| formula | theory | E_f (relative to the atom in c-Si) [eV] | reaction energy of the hop [eV] | migration energy barrier [eV] |
|---|---|---|---|---|
| Si diffusion via the O–Si⁴⁺–O path at the +3.2%-strained SiO2/Si(110) interface (model A, hop around site 8, ∠Si–O–Si = 129° and 153°) | HSE06 hybrid DFT | 3.45 | -0.450 | 0.58 |